Task: estimate the PBEsol (partly with r²SCAN force constants) + T-matrix and Boltzmann transport result for Ir on C's site in 4H-SiC (space group P63mc) (4H polytype, quasi-cubic (k) C site, charge +1, no free-carrier scattering, averaged over directions) (remark: the same calculation in r2SCAN missed its lab check on dopants that give free carriers; the defect's scattering is probably a little low; from a small supercell, whose images affect the defect strongly).
Answer: concentration of defects at which the phonon thermal conductivity at room temperature falls by 10% 1.7e+18 cm⁻³ and concentration of defects at which the phonon thermal conductivity at room temperature falls by 50% 3.3e+19 cm⁻³